Computed values

Fe2CoSn (F-43m), neutral Sn-on-Co antisite, 32-atom cell | GGA-PBEsol | density of states within about 0.4 eV of the Fermi level: 0.712 states/eV per atom | spin polarisation near the Fermi level: -27.02 % | net spin moment of the cell: 41.62 μB | largest spin moment on one atom: 2.744 μB
intermetallic Sc6Pd2Ga3Sn (I4mm) | HSE06 hybrid DFT | density of states within about 0.4 eV of the Fermi level: 0.469 states/eV per atom | energy of mixing from Sc3PdGa2 and Sc3PdSn2 in the P4/mmm structure: 19.56 meV/atom
NbWAlC (P-3m1), neutral Al-on-C antisite (next to 6 W), 32-atom cell | GGA-PBEsol | density of states within about 0.4 eV of the Fermi level: 0.391 states/eV per atom
Ta5W2CN6 (P3m1), Nb substituting for Ta (site 3 of 5), 20% Nb | DFT-LDA | density of states within about 0.4 eV of the Fermi level: 0.311 states/eV per atom
titanium niobium carbide TiNb3C3 (R3m) | HISS | density of states within about 0.4 eV of the Fermi level: 0.402 states/eV per atom
Ti5Al2C2N (R-3m) | HSE06 hybrid DFT | density of states within about 0.4 eV of the Fermi level: 0.305 states/eV per atom
magnesium nickel silicide Mg2Ni3Si (R-3m) | r2SCAN meta-GGA | density of states within about 0.4 eV of the Fermi level: 0.415 states/eV per atom
rhodium tungsten oxide Rh2WO6 (P4_2/mnm) | GGA-PBEsol | density of states within about 0.4 eV of the Fermi level: 0.297 states/eV per atom